{"compound": "HfO2 (monoclinic, (001) orientation) on SiO2 (amorphous)", "system": "O atom (bonded to 4 Hf at 2.16 to 2.30 Å; 3.1 Å from the defect's centre; 5.2 Å into the monoclinic HfO2 from the interface) at interstitial H (charge +1; 5.6 Å into the monoclinic HfO2 from the interface) in a stack", "method": "r2SCAN ΔSCF on HSE06 geometries", "remark": "atoms' shifts narrowly missed their lab check; one small model of the interface", "O 1s BE shift vs. the same atom without the defect [eV]": 0.31}
{"compound": "Mo2C", "space_group": "Pbcn", "system": "La on Mo's site, rich limits set by the pure elements or spontaneous vacancies, ignoring other compounds", "method": "r²SCAN", "remark": "not checked against measurements", "solution energy of La under Mo-rich conditions, relative to bulk La [eV]": 3.20, "solution energy of La under C-rich conditions, relative to bulk La [eV]": 2.95}
{"compound": "one Se atom on free-standing graphene with a trivacancy", "system": "where the atom lands", "method": "r2SCAN+rVV10", "remark": "bonds of the sheet break open", "distance along the surface normal from the sheet mid-plane [Å]": 0.81, "net atomic charge of Se from Bader analysis [e]": 0.68, "magnetic moment in the PAW sphere of Se [μ_B]": 0.00, "distance d(Se–C) from the guest Se to the sheet's closest C [Å]": 1.88, "maximum atomic displacement in the sheet [Å]": 0.66, "total spin moment M_s [μ_B]": 0.00}
{"compound": "zinc-blende GaAs", "space_group": "F-43m", "system": "Mg on Ga's site next to a vacancy of As, charge +1, spin 1/2, about C3v symmetry, nucleus: Ga with 4 As at 2.46 to 2.48 Å, 3.82 Å from the atom with the most spin, mean of 6 alike", "method": "DD-PBE0 on HSE06 geometries", "remark": "this charge is never the stable one; not fully relaxed", "spin density integrated over the atom's Voronoi cell [electrons]": 0.008}
{"compound": "cubic Dy₂O₃", "system": "nickel-for-dysprosium substitution, lattice site of multiplicity 8 and Wyckoff letter a, bonded to 6 O, bond lengths averaging 2.28 Å", "method": "HSE", "remark": "a further charge may be stable; this method missed its lab check", "maximum stable charge state [e]": 1, "lowest stable net charge [e]": -2}
{"compound": "gaseous SbCl3(thf)", "system": "name: trichloro(tetrahydrofuran)antimony", "method": "binary-encounter-Bethe (BEB) theory on Hartree-Fock orbitals with an ωB97M-V threshold", "remark": "not checked against measurements", "Maxwellian electron-impact ionization rate coefficient at T_e = 2 eV [m³/s]": 4e-16, "Maxwellian electron-impact ionization rate coefficient at T_e = 3 eV [m³/s]": 3.8e-15, "Maxwellian electron-impact ionization rate coefficient at T_e = 5 eV [m³/s]": 2.8e-14, "Maxwellian electron-impact ionization rate coefficient at T_e = 10 eV [m³/s]": 1.6e-13}
{"compound": "Si2N2O", "space_group": "Cmc21", "system": "P on Si's site next to P on Si's site, charge 0", "method": "r²SCAN", "Bader charge of one N atom 3.9 Å from the defect center [e]": -2.25, "Bader charge of one N atom 4.1 Å from the defect center [e]": -2.31}
{"compound": "amorphous oxide of In and Ga in the atomic ratio 1:5", "system": "O atom (bonded to 4 Ga at 1.90 to 2.08 Å), quenched structure 7, no defects", "method": "LAK on r2SCAN geometries", "remark": "such values missed their lab check; a learned potential made the glass", "C_Q (e²qQ/h) of ¹⁷O [MHz]": 2.15}
{"compound": "F_i point defect near the interface of a-HfO2 on a-InGa3Zn2O8", "system": "d = 5.4 Å from interface 1 into a-InGa3Zn2O8, bonding: 1 Ga (q = +1), 2 Zn (q = -1)", "method": "TASK", "remark": "one site in one model; a metastable level in HSE06; includes a wider rearrangement of the stack; involves a charge at which the stack's own anions bond to each other; the defect moves or rebonds away from this site; the same calculation in HSE06 missed its lab check", "+1/0 CTL referenced to the VBM of amorphous InGa3Zn2O8 [eV]": 1.55}
{"compound": "clean Si0.5Ge0.5(100)-p(2×2) with buckled dimers", "system": "C atom (in C8H13Pt; bonded to 3 H and Pt; C-Pt 2.01 Å) of reacted Pt(MeCp)Me3 (split into C8H13Pt (on Ge and Si) and CH3 (on Si)), adsorbate coverage of 0.82 per nm²", "method": "r2SCAN+rVV10", "remark": "one random arrangement of the alloy; other products may be lower", "C-H bond distance [Å]": 1.09, "height above the topmost non-hydrogen atom of the adsorbate-free surface [Å]": 2.5}
{"compound": "amorphous HfAl2O5", "system": "reaction Hf-O + H2 → Hf-H + H-O of one molecule with one Hf-O bond, at one 2.09 Å bond picked for a low transition state, with the attacked Hf bonded to 6 O, and the leaving O to 2 Al and 1 Hf at angles of 99° and 111° to the bond", "method": "r2SCAN+rVV10", "remark": "a learned potential made the glass; other bonds change too; the attacked bond doesn't fully break", "zero-point vibrational energy correction to the reaction energy (isolated molecule and bare glass as reactants) [eV]": 0.28}
{"compound": "α-aluminum oxide", "space_group": "R-3c, #167", "system": "W_i defect, N↑ − N↓ equivalent to 1 μB at q = +3 and 2 μB at q = +2, higher-lying local minimum at q = +3", "method": "HISS", "remark": "one charge is never the lowest (negative U); the same atoms are lower as another defect; from an extrapolated curve; such barriers missed their lab check, and real ones can be far lower", "height of the crossing point above the initial-state minimum in the configuration coordinate diagram, hole capture at q = +2 [eV]": 1.51}